Computed values

We ran hybrid DFT (HSE06) on a regular Ge-Ge bond near the GeO₂/Ge(001) interface with an O atom added (distance from interface 1 into the Ge: 1.1 Å) (remark: one site in one model; shallow levels aren't counted) and found that its stable charge across the gap of Ge is 0.00 e.

When the complex of F with a Ge dangling bond (three Ge neighbors) in the vicinity of the Ge(001)/SiO₂ interface (distance from interface 2 into the Ge: 1.0 Å) is calculated with HISS (remark: one site in one model; shallow levels aren't counted; a lower structure may be missing), the stable charge across the gap of Ge is 0.00 e.

We ran hybrid DFT (HSE06) on NH₂-containing Ge_3≡Ge dangling-bond site near the Al₂O₃/Ge(001) interface (bottom interface Ge(001)/Al₂O₃, no. 2, 0.5 Å on the Ge side) (remark: one site in one model; shallow levels aren't counted; a lower structure may be missing; its depth differs with its charge) and found that its stable charge across the gap of Ge is 0.00 e.

When a Ge dangling bond (backed by three Ge) with added Cl near the interface of HfO2 on Ge(001) (0.4 Å into the Ge from interface 1, the upper (001) face of Ge against HfO2) is calculated with hybrid DFT (HSE06) (remark: one site in one model; shallow levels aren't counted; a lower structure may be missing), the stable charge across the gap of Ge is 0.00 e.